alpha-cristobalite SiO2 (101) surface carrying 4.9 × 10¹⁴ single silanols/cm², band of the O-H stretch of OH bonded to Hf (the 2nd highest in wavenumber of 3 such; one mode per cell) at the reacting site before the step Hf-O-H* + SiH3(NiPr2) → Hf-O-SiH3* + HNiPr2 (earlier: HfCl4 binds at O-H and loses Cl as HCl, then H2O replaces the grafted group's Cl with OH, releasing HCl (three times)), 1.6 nm² cell by rev-vdW-DF2 (remark: not checked against measurements) → infrared band strength per cell for out-of-plane polarisation 0.9 km/mol
Si(100)-(2×1)-H phase with all dimers doubly occupied as H–Si–Si–H, band of the symmetric C-H stretch of CH3 bonded to N (one mode per cell) at the reacting site after the step Si-H* + Hf(NEtMe)4 → Si-NEtMe* + HfH(NEtMe)3, 1.2 nm² cell by PBEsol (remark: not checked against measurements; the product may have lower forms) → infrared band strength per cell for out-of-plane polarisation 20 km/mol